When ZnAg3Ba2 (Fmmm) is calculated with r²SCAN, the Re εr at 633 nm wavelength is -10 and the imaginary permittivity ε″ at 633 nm is 12.